Q: What does rev-vdW-DF2 give for Co2Br5Cl in Amm2?
A: The mean distance from Br to its 2 nearest neighbours is 2.392 Å.

Q: What does PBE+D3(BJ) give for TiHfN$_2$Br$_2$ in #11?
A: The mean distance from Br to its 2 nearest neighbours is 2.671 Å.